Simulation summary

We ran RPBE//r2SCAN+rVV10 on H2 adsorbed on a full inhibitor layer of HCOOH (bound by HCOOH → CHO2* + ½ H2; 5.6 per nm²) on clean TiN(100) (simulation cell cross-section 1.78 nm²) (remark: r2SCAN+rVV10 missed its lab check on layers' densities and losses) and found that its adsorption energy for molecular (undissociated) adsorption, negative if favourable is 0.00 eV.

When the reaction C2H3O2* + HCl → AcOH + Cl* at a full inhibitor layer of acetic acid (bound by AcOH + OH* → C2H3O2* + H2O; 0.7 per nm²) on model SiOCH: methylated a-SiO2, 2.8 Si-CH3 nm⁻², 1.4 OH nm⁻² (A = 1.45 nm², P = 10 Pa) is calculated with transition-state theory on r2SCAN+rVV10 (remark: this method missed its lab check on layers' densities and losses; a higher saddle may lie on the way; one patch of a glass that a learned potential made; the saddle covers only part of the step; the slab may have a lower form), the log10 of the net rate per site in s⁻¹ at 150 °C, for this reaction in the absence of competing ones is -4.9, the log10 of the net rate per site in s⁻¹ at 250 °C, for this reaction in the absence of competing ones is -3.9, the log10 of the net rate per site in s⁻¹ at 350 °C, for this reaction in the absence of competing ones is -3.2 and the log10 of the net rate per site in s⁻¹ at 450 °C, for this reaction in the absence of competing ones is -2.7.

We ran HSE06-D3(BJ)//r2SCAN+rVV10 on the reaction O-H* + HfCl4 → O-HfCl3* + HCl at a full inhibitor layer of dichlorodimethylsilane (bound by SiMe2Cl2 + H* → SiC2H6Cl* + HCl; 3.3 per nm²), less one molecule per cell, on amorphous HfO2 with 6.7 OH/nm² (simulation cell cross-section 1.19 nm²) (remark: not checked against measurements; one patch of a glass that a learned potential made) and found that its energy of the transition state with respect to the separated reactants is -0.15 eV, its activation energy Ea referenced to the adsorbed state is 1.18 eV, its ΔETS = ETS(with inhibitor) − ETS(without inhibitor), best site on each surface is 1.62 eV, its ΔEr for forming the adsorbed products from the non-interacting reactants is -0.47 eV and its energy of the separated products relative to the separated reactants is -0.38 eV.

We ran transition-state theory on r2SCAN+rVV10 on imidazole adsorbed on bare Ru(0001) surface (simulation cell cross-section 1.01 nm²) and found that its activation energy of non-dissociative desorption at 250 °C (Arrhenius) is 2.00 eV, its log10(A_des / s⁻¹) for molecular desorption at 250 °C is 18.6, its log10 k_des (k_des in s⁻¹) for desorption of the intact molecule at 150 °C is -5.2, its log10 k_des (k_des in s⁻¹) for desorption of the intact molecule at 250 °C is -0.7, its log10 k_des (k_des in s⁻¹) for desorption of the intact molecule at 350 °C is 2.4 and its log10 k_des (k_des in s⁻¹) for desorption of the intact molecule at 450 °C is 4.6.

When the reaction SiH2(NEt2)2 → C8H21N2Si* + H* (by C-H scission; SiH2(NEt2)2 = bis(diethylamino)silane) at a full inhibitor layer of aniline (bound by aniline → C6H6N* + ½ H2; 5.4 per nm²), less one molecule per cell, on bare Cu(111) surface (A = 1.48 nm², P = 10 Pa) is calculated with transition-state theory on r2SCAN+rVV10 (remark: not checked against measurements; with estimated vibrations), the Arrhenius activation energy of the reaction from the adsorbed state at 250 °C is 1.95 eV, the log10(A / s⁻¹) for the reaction from the adsorbed state at 250 °C is 12.2, the log10[k(250 °C)/s⁻¹] for the adsorbed precursor state reacting is -6.5, the log10(k_rev/s⁻¹) at 250 °C is 8.7 and the decadic logarithm of the reaction probability per incident molecule at 250 °C is -20.9.

When the reaction [C8H20NSi]* + HfCl4 → Cl* + [C8H20NSi]HfCl3* at a full inhibitor layer of (tert-butyl)(dimethylamino)dimethylsilane (bound by SiMe2(tBu)(NMe2) → SiC8H20N* + ½ H2; 2.0 per nm²) on bare W(110) surface (simulation cell cross-section 1.48 nm²) is calculated with r2SCAN+rVV10 (remark: not checked against measurements), the ΔEr for forming the adsorbed products from the non-interacting reactants is 0.37 eV.